## Li3N4Sr2Ta [Pnnm, #58]
r²SCAN results
r.m.s. amplitude of vibration of lithium parallel to the a axis at 298 K: 0.113 Å
rms vibrational amplitude of Li in the b direction at 298 K: 0.110 Å
rms displacement of Li along c at 298 K: 0.115 Å
r.m.s. amplitude of vibration of strontium parallel to the a axis at 298 K: 0.085 Å
rms vibrational amplitude of Sr in the b direction at 298 K: 0.090 Å
rms displacement of Sr along c at 298 K: 0.102 Å

## LiRhO2 [Fd-3m]
r²SCAN results
maximum phonon frequency: 621 1/cm
maximum ω_LO(Γ): 621 1/cm
phonon band centre: 353 1/cm
Debye temperature θ_D from the average phonon frequency: 677 K
width of the widest forbidden frequency range between phonon bands: 11 1/cm
zero-point energy correction: 65.7 meV atom⁻¹

## zinc selenate (ZnSeO4) [Cmcm, #63]
r²SCAN results
average volume per atom: 12.1 Å³/atom

## Cs2AgNbSe4 [Fddd]
HSE results
electronic dielectric constant: 4.28
optical index n: 2.07
linear birefringence: 0.257
reflectance in the transparent region below the gap: 0.121
clamped-ion polarisability: 34.4 Å³ per formula unit